Calculated properties

## MoO2Cl2 adsorbed on CH3-precovered Mo(321) with 7.2 CH3 per nm², 1.11 nm² surface supercell
r2SCAN+rVV10//rev-vdW-DF2 results
remark: the same calculation in rev-vdW-DF2 missed its lab check on clean surfaces; the layer rearranges into a higher form than its reference, and a lower one may exist; an adsorbed state may be short-lived; it may split as it lands; the search may have missed a lower arrangement of the layer
coverage-induced change in adsorption energy from the clean surface (positive if weaker): 2.59 eV

## Si2H6 on Si-terminated C54 TiSi2(111) with 8.8 preadsorbed Br atoms per nm², 1.36 nm² surface supercell
RPBE//rev-vdW-DF2 results
remark: the same calculation in rev-vdW-DF2 missed its lab check on clean surfaces; the surface itself rearranges; an adsorbed state may be short-lived; the layer has a lower arrangement that the search missed; may include a further rebuilding of the surface; the layer is metastable; it binds differently on the clean surface
coverage-induced change in adsorption energy from the clean surface (positive if weaker): -0.05 eV

## Cu(acac)2 adsorbed on Al-terminated θ-CuAl2(001) precovered with 5.5 C2H5 per nm², 1.83 nm² cell, acac: acetylacetonate
optB88-vdW//rev-vdW-DF2 results
remark: the same calculation in rev-vdW-DF2 missed its lab check on clean surfaces; the surface itself rearranges; it may split as it lands; a bond is so stretched that an adsorbate may be little more than its pieces; it binds differently on the clean surface
coverage-induced change in adsorption energy from the clean surface (positive if weaker): 3.55 eV

## O_ad on Cp/Rh(111) with a Cp surface density of 1.9 nm⁻², 1.57 nm² surface supercell
r2SCAN+rVV10//rev-vdW-DF2 results
remark: the same calculation in rev-vdW-DF2 missed its lab check on clean surfaces; the slab's lower magnetic state isn't used; the clean surface's cell may differ in width
coverage-induced change in adsorption energy from the clean surface (positive if weaker): -0.01 eV